Computed values

We ran DFT-PBEsol on TiVGe2Si2 (space group C2) and found that its formation energy from the elements is -0.5 eV/atom.

When Cd5STe4 (space group R3m) is calculated with PET-OMat-S (machine-learned potential), the formation energy from the elements is -0.5 eV/atom.

We ran DFT (LDA) on AsGa2InP2 (space group No. 8) (remark: doubtful: it includes the strain energy of another functional's geometry) and found that its formation energy from the elements is -0.3 eV/atom.

When IrK4O4 (space group No. 87) is calculated with MACE-MPA-0+D3(BJ) (machine-learned potential), the formation energy from the elements is -1.4 eV/atom.

When BaSr2Ti2SnO9 (space group P3m1) is calculated with MACE-MPA-0 (machine-learned potential), the formation energy from the elements is -3.0 eV/atom.

When B6PN5 (space group P31m) is calculated with DFT (LDA) (remark: doubtful: it includes the strain energy of another functional's geometry), the formation energy from the elements is -1.1 eV/atom.

When Mg5ZnO6 (space group C2/m) is calculated with DFT (LDA) (remark: doubtful: it includes the strain energy of another functional's geometry), the formation energy from the elements is -2.6 eV/atom.

We ran PET-OMat-S (machine-learned potential) on Ge3Ni4Si (space group No. 11) and found that its formation energy from the elements is -0.3 eV/atom.

We ran DFT (LDA) on wurtzite cadmium(II) sulfide and found that its formation energy from the elements is -0.7 eV/atom. When CdS (P63mc) is measured, the formation enthalpy is -161.9 kJ/mol, or -0.839 eV/atom (hexagonal).

We ran vdW-DF-C09 on L11 CuPt (remark: doubtful: it includes the strain energy of another functional's geometry) and found that its formation energy from the elements is -0.1 eV/atom.

We ran DFT (LDA) on S2SeTeZn4 (space group No. 8) (remark: doubtful: it includes the strain energy of another functional's geometry) and found that its formation energy from the elements is -0.7 eV/atom.

We ran DFT-r2SCAN on AgCo (space group No. 166) (remark: doubtful: it includes the strain energy of another functional's geometry) and found that its formation energy from the elements is 0.4 eV/atom.

When AlIrY (space group No. 74) is calculated with DFT-PBEsol, the formation energy from the elements is -0.9 eV/atom.

We ran DFT-PBEsol on O8Sn3W (space group No. 47) and found that its formation energy from the elements is -1.7 eV/atom.

We ran revPBE on Ga11InLa2 (space group No. 8) (remark: doubtful: it includes the strain energy of another functional's geometry) and found that its formation energy from the elements is -0.3 eV/atom.

We ran DFT-PBEsol on CoIr3Si4 (space group No. 6) and found that its formation energy from the elements is -0.7 eV/atom.